Na$_{2}$HCl (R$\bar{3}$m), substitutional Te impurity at the Cl site, -0.8% biaxial strain in the (0001) plane (cubic {111}), 1 in 7 substituted
functional: PBE
cell spin magnetic moment: 1 Bohr magnetons
largest on-site spin moment: 0.786 Bohr magnetons

Sc$_{4}$AlN$_{5}$(100) slab (C2/m), film 13.5 angstroms in thickness
functional: optB88-vdW
work function φ: 3.00 eV

Bi$_{2}$Sb$_{4}$Se$_{6}$Te$_{3}$, 2D sheet
functional: HSE06@PBE
conduction band minimum below the vacuum level: 4.62 eV

NbSiC$_{2}$ (P3m1), substitutional Ga impurity at the Si site (site 2 of 4), doped with 8.33% gallium
functional: PBEsol
remark: doubtful: the average over energy may be far from the value at the Fermi level itself, and can even change the other way
density of states within about 0.4 eV of the Fermi energy: 0.214 states/eV per atom

Mo$_{4}$Se$_{3}$Te$_{5}$ (Cm), neutral vacancy on the Te sublattice (site 3 of 5), supercell size: 24 atoms, reference: pure elements
functional: LDA
remark: doubtful: it includes the strain energy of another functional's geometry
E$_{f}$: 3.31 eV

rutile HfO2 (P42/mnm), (100) surface, 12.1 Å film
functional: PBE
surface energy: 1.23 J m⁻²

LiRuGa2 (Fm-3m), (110) surface, 4.3 Å film
functional: optB88-vdW
work function φ: 4.01 eV

Hf$_{3}$ZrS$_{8}$ (P2/m)
functional: PBE+rVV10L
remark: doubtful: it includes the strain energy of another functional's geometry
formation energy per atom: -1.63 eV/atom

Cd$_{4}$Te$_{3}$Se (P6$_{3}$mc)
functional: bond-order (force field)
cell volume per atom: 32.3 A^3/atom

In$_{2}$AlGaS$_{6}$ (R3)
functional: PBE
cell volume per atom: 20.4 A^3/atom

CsRbO$_{2}$(100) slab (Imm2), film 4.2 angstroms in thickness
functional: PBEsol
average nearest-neighbour interatomic distance: 2.081 Å
geometric slab thickness excluding atomic radii: 2.657 Å
separation of the closest pair of atoms: 1.502 Å

BiSb$_{3}$S$_{4}$Br$_{4}$ (Pm)
functional: PBE+D3(BJ)
D$_{calc}$: 5.394 g/cm3
average nearest-neighbour interatomic distance: 2.684 Å
cell parameter a: 8.164 Å
cell length b: 3.956 Å
unit-cell parameter c: 9.742 Å
interaxial angle β in the conventional cell: 90.13 deg